DFT results

Calculations on zirconium titanium oxide (ZrTi₃O₈) (Cmmm, No. 65) with r2SCAN+D3(BJ)-ATM yield a theoretical bandgap of 2.35 eV.